First-principles data

r2SCAN meta-GGA run on BaZn2B2O6 (space group P-1) finished: lattice constant a = 4.967 Å, unit-cell edge length b = 5.142 Å, cell length c = 6.896 Å
vdW-DF2 run on ordered GaAs0.5Sb0.5 (space group #31), Zn dopant on a Ga site (Zn_Ga) (site 3 of 4), 1/16 substitution (remark: doubtful: it includes the strain energy of another functional's geometry) finished: substitution energy = 0.25 eV
DFT (PBEsol) run on Pd8Al (space group #139) finished: heat of formation = -0.31 eV per atom
r2SCAN meta-GGA run on LuCu2Si2 (space group I4/mmm) finished: theoretical energy band gap = 0.00 eV [lab value: band gap = 0 eV (a metal, no gap)]
HSE06 hybrid DFT run on ordered Hf0.5Zr0.5PdCuAl (space group #115), neutral Hf-site vacancy (V_Hf), 32 atoms per supercell, pure elements as reference (remark: doubtful: it includes the strain energy of another functional's geometry) finished: formation enthalpy = 1.60 eV
r2SCAN meta-GGA run on CaSc2Cu9 (space group #12), neutral Sc-site vacancy (V_Sc), 36 atoms per supercell, pure elements as reference finished: formation enthalpy = 1.81 eV
HSE06 hybrid DFT run on NbW (space group #129), neutral Nb antisite on the W site (Nb_W), 32-atom supercell finished: N(E) within ~0.4 eV of E_F = 0.636 states/eV per atom
DFT (PBEsol) run on ilmenite-type ZnSiO3 (space group R-3), Ga substituting for Zn, 1 in 8 finished: total spin moment per cell = 0.926 μ_B, maximum local spin moment = 0.215 μ_B